{"formula": "initially bare Ge(100), with buckled dimers (p(2×2)), after adsorbing 9.4 O per nm²", "case": "1.28 nm² cell", "xc": "r²SCAN+rVV10", "remark": "a rebuilt layer, which a real surface needn't reach; from a provisional projection", "mean ICOHP of the intact back bonds to Ge before the modification (surface Ge bonded to 2 O of the added atoms) [eV]": -4.97, "mean ICOHP of the intact back bonds to Ge after the modification (surface Ge bonded to 2 O of the added atoms) [eV]": -5.00}
{"formula": "initially bare Si0.5Ge0.5(100), with buckled dimers (p(2×2)), after adsorbing 13.1 F per nm²", "case": "1.23 nm² supercell", "xc": "r²SCAN+rVV10", "remark": "a rebuilt layer, which a real surface needn't reach; from a provisional projection; one random arrangement of the alloy", "mean ICOHP of the intact back bonds to Ge before the modification (lifted surface Si bonded to 3 F of the added atoms) [eV]": -4.96, "mean ICOHP of the intact back bonds to Ge after the modification (lifted surface Si bonded to 3 F of the added atoms) [eV]": -6.07}